Simulation summary

SrAg2Pb2 [No. 129] by HSE06 hybrid DFT (remark: doubtful) -> mean density of states in a window of roughly ±0.2 eV centred on EF 0.482 states/eV per atom
IrAg7 [Fm-3m] by r2SCAN meta-GGA -> mean density of states in a window of roughly ±0.2 eV centred on EF 0.363 states/eV per atom
D019 MoCo3 by HSE06 hybrid DFT (remark: doubtful: the cells may be in different spin or electronic states, so their differences needn't come from the stated change) -> mean density of states in a window of roughly ±0.2 eV centred on EF 0.310 states/eV per atom, spin polarization near EF -2.16 %
NbNi8 [I4/mmm] by r2SCAN meta-GGA -> mean density of states in a window of roughly ±0.2 eV centred on EF 0.991 states/eV per atom, spin polarization near EF -59.13 %, highest spin moment of any atom 0.381 μB
AuGa [No. 62] by DFT (PBEsol) -> mean density of states in a window of roughly ±0.2 eV centred on EF 0.228 states/eV per atom
Ti2FeCu [No. 123] by PBEsol+SOC -> mean density of states in a window of roughly ±0.2 eV centred on EF 1.006 states/eV per atom
NbCr4Mo2 [R-3m] by DFT (PBEsol) -> mean density of states in a window of roughly ±0.2 eV centred on EF 0.642 states/eV per atom
Pd4Cu3Sn2 [No. 12], +2% equibiaxial strain in (100), other strain components zero by r²SCAN+D3(BJ)-ATM -> mean density of states in a window of roughly ±0.2 eV centred on EF 0.278 states/eV per atom, energy difference ΔE with respect to the unstrained lattice 12.57 meV/atom, mean in-plane stress (negative in compression) 6.483 GPa